H-terminated Ge(111) (one H per surface Ge atom), etch step (*Ge)3GeF + HF(g) + H2O(g) → (*Ge)2GeF2 + *GeH + H2O(g) (HF breaking the Ge-Ge back bond, with H2O as the proton's relay), 1.25 nm² surface cell; r2SCAN+rVV10; zero-point correction to the activation barrier (from the adsorbed state): -0.12 eV; zero-point correction to the transition-state energy (relative to the separated reactants): 0.04 eV; zero-point correction to the co-adsorption energy of both molecules before reaction: 0.16 eV; zero-point correction to the reaction energy (from the separated reactants to the separated products): 0.01 eV
2H-WSe₂, point defect O_Se; HSE06; only stable charge: 0.00 e
tetragonal P42/nmc HfO₂ with Si and Sn substituting 3.12% and 3.12% of the cations, respectively, fully relaxed, single Hf₃₀SiSnO₆₄ SQS; HSE06 (remark: the same calculation in r2SCAN+rVV10 missed its lab check; the tetragonal cell is distorted, and is tetragonal only on average); mean static permittivity (at fixed strain): 28.9; lowest principal static permittivity (at fixed strain): 18.2; middle principal static permittivity (at fixed strain): 30.8; highest principal static permittivity (at fixed strain): 37.6
Al–K pair (neutral atoms, isolated), lowest-lying state found, central collision (b = 0), energy in the centre-of-mass frame; scalar-relativistic r2SCAN (remark: not checked against measurements); distance of closest approach (at 1000 eV): 0.4236 Å; distance of closest approach (at 3000 eV): 0.2593 Å
Pd–Hg pair (neutral atoms, isolated), spin treatment: unrestricted, state: lowest found; scalar-relativistic r2SCAN; expectation value of S² (0.9 Å apart): 0.00; expectation value of S² (1 Å apart): 2.28; expectation value of S² (1.1 Å apart): 6.01; expectation value of S² (1.2 Å apart): 2.33; expectation value of S² (1.3 Å apart): 0.00; expectation value of S² (1.4 Å apart): 0.00
RP-phase Sr₂TiO₄, (001) film clamped to the lattice of LaNiO3, space group I4/mmm, the ideal Ruddlesden-Popper cell's axes a ≤ b; PBEsol on r2SCAN+rVV10 geometries (remark: not checked against measurements); mean Born effective charge of O along a: -3.01 e; mean Born effective charge of O along b: -3.01 e; mean Born effective charge of O along c: -2.58 e
SiCO glass without hydrogen (carbon content 9 at.%, represented by Si₄₂C₁₀O₆₄), reaction Si-O + HCl → Si-Cl + H-O of one molecule with one Si-O bond, activated complex for one scissile bond of 1.7 Å, chosen for a low-energy TS, Si under attack linked to 3 O and 1 C, leaving-group O linked to 2 Si at 125° to that bond; r2SCAN+rVV10 (remark: the glass is a bond-switching model); Bader charge of the attacked Si: 3.00 e; Bader charge of the leaving O: -1.55 e; Bader charge of the molecule's Cl: -0.64 e; Bader charge of the transferred H: 0.62 e
gaseous FeCpEt(CO), name: carbonyl(cyclopentadienyl)(ethyl)iron; PBE0-D3(BJ)//ωB97X-D3(BJ) (remark: a ground state's spin is unsure); electronic energy of the triplet relative to the singlet: -0.03 eV
BPSG (Si₂₈B₆P₄O₇₅ model, Si:B:P = 14:3:2), one Kr atom, bottleneck of one cell, ring = 5 Si + 2 B + 7 O, d(bottleneck center–nearest atom) = 2.01 Å in the unperturbed host, guest–host d_min = 2.63 Å for Kr···O; r2SCAN+rVV10 (remark: the glass is a bond-switching model; bonds of the glass change; counted from a lower form of the glass); length of the hop over the barrier: 4.2 Å; largest net move of an atom of the glass in the hop over the barrier: 0.6 Å; barrier of that single hop from its shallower side (at coarser settings): 1.17 eV; barrier of that single hop from its deeper side (at coarser settings): 1.80 eV
cubic BN in No. 216, point defect Oᵢ, q = -2; HSE06; distance from O to B (the 4 nearest B): 1.47 Å; stretching force constant between O and B (the 4 nearest B): 7.7 eV/Å²; distance from O to N (the 6 nearest N): 1.99 Å; stretching force constant between O and N (the 6 nearest N): 21.5 eV/Å²
cubic Ag in No. 225, freestanding 0.41 nm thick membrane with (100) surface orientation, made, number of atomic layers N = 2; RPBE on rescaled r2SCAN geometries; density of states at the Fermi level: 0.338 states/(eV atom)
Y(SH)⁺ + SH⁻ channel in the electron-impact ion-pair dissociation of gas-phase Y(SH)₂; B2GP-PLYP-D3(BJ)//ωB97X-D3(BJ) (remark: not checked against measurements); thermochemical threshold energy at 0 K: 7.78 eV